DFT results

Q: What does r2SCAN+rVV10 with HSE06 band edges give for orthorhombic CaTiO3(100) contacted by C15 LuIr2(110) (remark: this method failed a lab check: a barrier's change between two metals on one substrate)?
A: The Ec − EF at the interface is 0.33 eV and the EF − Ev at the interface is 3.59 eV.

Task: estimate the r2SCAN with HSE06 band edges result for CoSi on Si(111), with segregated Se (remark: this method failed its lab check).
Answer: Ec − EF at the interface 0.26 eV and EF − Ev at the interface 0.86 eV

Task: estimate the r2SCAN with HSE06 band edges result for the GaAs(001)–MoNi4 interface (remark: this method failed its lab check).
Answer: Ec − EF at the interface 0.74 eV and EF − Ev at the interface 0.48 eV

Q: What does r2SCAN with HSE06 band edges give for the AlSb(001)–ScIr2 interface (remark: this method failed its lab check)?
A: The Ec − EF at the interface is 0.84 eV and the EF − Ev at the interface is 0.73 eV.